HSE06+D3 gives CH₃N₃O₂S [P1̄] (remark: doubtful) a harmonic mean of the directional hole effective masses of 4.121 m₀. WC gives Sr₂CuSb (strontium copper antimonide) [Fm3̄m] (remark: doubtful: the gap is so narrow that the bands may be inverted) a harmonic mean of the directional hole effective masses of 0.127 m₀.